First-principles data

Formula  Symmetry  System  Functional  Remark  Result
Zr2N2Se  P63/mmc, no. 194  biaxial ε_∥ = -1%, (0001) plane  HSE  -  calculated smallest direct gap 2.559 eV; energy relative to the unstrained cell 3.332 meV/atom; mean in-plane stress, positive in tension -3.587 GPa
InAl2GaN2Sb2  Pm, no. 6  -  PET-OMAD-S (machine-learned potential)  -  lowest optical phonon at the zone centre (negative if imaginary) 62.61 cm⁻¹
Cu2InGaSe2Te2  C2  +1.5% biaxial strain in the (001) plane  r²SCAN  -  volume 26.5 Å³ per atom
Zr2Se  P63/mmc, no. 194  -  GFN1-xTB (tight binding)  doubtful: it relaxed to a cell whose proportions differ from the given one's by over 8%  density of states within about 0.2 eV of the Fermi level 3.938 states/eV per atom
NiSn2  I4/mcm, no. 140  -  PBEsol+DMFT  -  largest lasting moment of a d shell in the paramagnet 0.044 μB; largest instantaneous moment of a d shell 0.953 μB; mass enhancement of the quasiparticles 1.148
GaAlPN  P-4m2  -  r²SCAN  -  bulk modulus 128 GPa
Na2Al2P2S  C2/m, no. 12  -  HSE  -  calculated band gap 2.90 eV
ordered Mg0.125Cd0.875O  P3m1, no. 156  -  r²SCAN  -  formation energy -1.38 eV per atom
TaIrCoAl  P4mm  -  GGA-PBEsol  -  density 14.10 g/cm³; mean distance to the nearest neighbour 2.543 Å; lattice constant a 2.842 Å; lattice constant c 6.695 Å; mean distance from the Ir site to its 14 nearest neighbours 2.819 Å
CuGaAl  F-43m  -  r²SCAN  -  phonon-limited resistivity at 300 K 4.7 μΩ cm
Mg2ZrCu  P4/mmm, no. 123  -  DFT-LDA  -  calculated band gap 0.00 eV
Mo3N  P6322, no. 182  -  r²SCAN  -  resistivity from phonons at 300 K (in the basal plane) 67.57 μΩ cm; resistivity from phonons at 300 K (along c) 64.31 μΩ cm; electron-phonon coupling constant λ 1.035; electrons' mean free path at 300 K 1.821 nm